Compound, Space group, System, Functional, Remark, Result
Pd3Ti4V (110) surface, P4/mmm, 4.1 Å film, LDA, -, magnetization M 0.19 μB/atom
B2 thorium monoselenide (110) surface, -, 15.3 Å film, HSEsol, -, WF 2.24 eV
alpha-arsenic telluride, C2/m, "Co incorporated on the As sublattice (6-fold site), 1 in 12", MACE-MPA-0 (machine-learned potential), doubtful: it includes the strain energy of another functional's geometry, ΔE_sub -0.04 eV
Al3GaN2Sb2, Cmm2, "Ge incorporated on the Sb sublattice, 1 in 8", PET-MAD-S 1.6 (machine-learned potential), -, ΔE_sub 0.24 eV
ordered SnS0.5Se1.5, Cm, -, r2SCAN+D3(BJ), -, mean atomic volume 25.5 Å3/atom
FeScSi (100) surface, P4/nmm, 9.7 Å film, rMS-RPBEl, -, magnetization M 0.20 μB/atom
Al2Ca2Se5, P-3m1, "neutral Ca-site vacancy, 36-atom cell", PBEsol0, "doubtful: the moment doesn't fit the electron count, so bands are partly filled on this k-mesh", theoretical largest gap near E_F 1.215 eV; theoretical energy gap between occupied and unoccupied states 0.000 eV; total spin magnetic moment of the cell 1 μB; highest spin moment of any atom 0.255 μB
BiLaO4, C2/c, -, r2SCAN, doubtful, orientationally averaged effective hole mass (harmonic average) 2.342 m₀
CaMgPd, -, "(100) film, about 14 Å thick", r2SCAN, -, electronic density of states near the Fermi level (within about 0.2 eV) 0.389 states/eV per atom
CaFe6MgO10, Amm2, -, PBEsol, doubtful: the cell and its end members may not have kept one structure, mixing energy relative to CaFe3O5 and MgFe3O5 in the Cmcm structure 5.506 meV atom⁻¹
BaCaLi2P2, P-3m1, "neutral interstitial Ar, 54-atom cell", HSE06, -, theoretical largest gap near E_F 1.362 eV; theoretical energy gap between occupied and unoccupied states 1.362 eV
RhGa4, P-421c, "(110) surface, 10.5 Å film", BLYP, -, theoretical bandgap energy 0.00 eV
HfO2Sc6Zr, Cm, -, optPBE-vdW, -, mean atomic volume 19.1 Å3/atom
InGa4As5, I-4m2, "(100) surface, 4.1 Å film", HSE06, -, surface energy σ 0.49 J m⁻²
KRhSe2, R3m, -, mBEEF, -, theoretical minimum direct band gap 1.528 eV
Fe4MoNb3Ti4, P2/m, -, PBEsol, -, mean atomic volume 14.7 Å3/atom
PtRh3Te8, C2/m, "neutral interstitial B, 36-atom cell, from the pure elements", HSE06, doubtful: it includes the strain energy of another functional's geometry, E_form 1.75 eV
Sc5Si3, P63/mcm, "Cd incorporated on the Sc sublattice (15-fold site), 1 in 20", SG4, -, electronic density of states near the Fermi level (within about 0.4 eV) 0.680 states/eV per atom
lead dioxide (PbO2), Pnma, "Nb incorporated on the Pb sublattice, 25% Nb", BEEF-vdW, -, electronic density of states near the Fermi level (within about 0.4 eV) 0.158 states/eV per atom
silver aluminum selenide (AgAlSe2), R-3m, "(10-10) facet, 5.4 Å film", r2SCAN, -, avg. NN distance r_NN 2.498 angstrom; extent of the slab's atomic coordinates along the surface normal 6.215 angstrom; shortest interatomic contact 2.437 angstrom
Nb2O8TiZn, P2, "neutral Ti on the Nb site (4-fold site), 24-atom cell", r2SCAN+D3(BJ)-ATM, -, total spin magnetic moment of the cell 1 μB
ordered ZnS0.375Te0.625, Pm, -, HSE06, -, theoretical largest gap near E_F 1.462 eV; theoretical energy gap between occupied and unoccupied states 1.462 eV
Ce3YRh4P4, C2, -, r2SCAN, -, mass per unit volume 7.615 g/cm³; avg. NN distance r_NN 2.573 angstrom; unit-cell parameter a 5.624 angstrom; unit cell dimension b 14.41 angstrom; unit-cell edge length c 5.623 angstrom; lattice angle β of the conventional cell 90.28 degrees
Mo3Nb2Ti (101) surface, P4/mmm, 12.0 Å film, r2SCAN, -, surface energy σ 2.85 J m⁻²